formula & space group & system & functional & remark & harm. freq. [cm⁻¹] \\
\hline
bixbyite diindium trioxide & Ia-3 & complex of a silicon dopant on an indium site and a nitrogen dopant on an oxygen site, charge +4, C1 symmetry, local vibrational mode: the 3rd highest of 6 found about its light atoms & PBEsol at r2SCAN's lattice & its lab check passed, but had no case like this; the defect has a further local mode, which wasn't calculated & 846 \\
α-cristobalite SiO$_2$(101) slab bearing 4.9 single silanols (≡Si-OH) per square nanometer of surface & - & band of the O-H stretch of weakly hydrogen-bonded OH bonded to Si (the higher in wavenumber of 2 such; one mode per cell) at the reacting site after the step O-H* + RuCpEt(CO)2 → O-Ru(C5H5)(CO)2* + C2H6, cell covering 1.6 square nanometres & rev-vdW-DF2 & such values missed their lab check in r2SCAN+rVV10; the product may have lower forms & 3693 \\